BeLaSi (P63/mmc, No. 194) by r²SCAN => mode Grüneisen parameter of the highest-frequency zone-center phonon 1.41, frequency shift per unit pressure of the highest Gamma-point phonon 8.86 cm⁻¹ per GPa, highest zone-centre vibrational wavenumber excluding the longitudinal-optical (LO) shift 520 cm-1, Raman pressure coefficient ∂ω/∂p (highest-frequency Raman line) 9.53 cm⁻¹ per GPa, bulk modulus under hydrostatic pressure 83 GPa, blueshift of the highest-frequency Raman-active mode under 1% linear compression 23.7 cm-1